Simulation summary

compound & system & method & remark & result \\
\hline
Ti(CH3)I3(ads) → TiI3(ads) + CH3(ads) on γ-TiAl(110) with Al termination & - & optB88-vdW//rev-vdW-DF2 & this method puts whole depositions too far uphill & ΔE of reaction with adsorbates at infinite separation 0.17 eV \\
the reaction CH3OH* + I* → CH3O* + HI* on Mo(110) & - & optB88-vdW//rev-vdW-DF2 & not checked against measurements & ΔE of reaction with adsorbates at infinite separation 0.85 eV \\
reaction Ta(N(CH3)2)(NH3)* → Ta(HN(CH3)2)(NH2)* on N-terminated ε-TaN(10-11) & - & RPBE//rev-vdW-DF2 & this method puts whole depositions too far uphill & ΔE of reaction with adsorbates at infinite separation -0.22 eV \\
AlN(0001), with three F for every four top Al atoms & etch step *AlF2 + HCl(g) → *AlF2-Cl + H (on 1 N) (HCl splitting its H-Cl bond), 1.00 nm² cell & RPBE//r2SCAN+rVV10 & not checked against measurements; other bonds change too; the polar slab has an unscreened field; the product isn't quite the equation's & energy of reaction, separated reactants to product 0.13 eV \\
a-SiCN:H with 39 at.% H (modeled as Si$_{36}$N$_{22}$C$_{28}$H$_{54}$) & reaction Si-H + HBr → Si-Br + H2 of one molecule with one Si-H bond, mean over 3 typical bonds & PBE0-D3(BJ) on r2SCAN+rVV10 geometries & the same calculation in r2SCAN+rVV10 missed its lab check on reaction energies; the glass is a bond-switching model & reaction energy ΔE (from the isolated molecule and bare glass, byproduct released as gas, negative if favorable) -0.81 eV \\
reaction Mo(CH3NCH2)(N(CH3)2)* → Mo(N(CH3)2)* + CH3NCH2* on Si-terminated hexagonal MoSi2(10-11) & - & r2SCAN+rVV10//rev-vdW-DF2 & this method puts whole depositions too far uphill & ΔE of reaction with adsorbates at infinite separation -0.50 eV \\
reaction W(Cp)* → W* + (Cp)* on W(110) & - & r2SCAN+rVV10//rev-vdW-DF2 & this method puts whole depositions too far uphill & ΔE of reaction with adsorbates at infinite separation -0.09 eV \\
silanol-terminated SiO$_{2}$(101) in the α-cristobalite structure, α$_{OH}$ = 4.9 OH/nm² (single silanols only) & reaction O-H* + Zr(NEtMe)4 → O-Zr(NEtMe)3* + HNEtMe (first ligand exchange), 1.63 nm² cell & ωB97M-V//r2SCAN+rVV10 & not checked against measurements; other bonds change too & ΔE$_{rxn}$ from the separated reactants to the separated products -2.97 eV; product-complex energy relative to the separated reactants (products adsorbed, not yet desorbed) -3.27 eV; desorption energy of the gaseous product 0.30 eV \\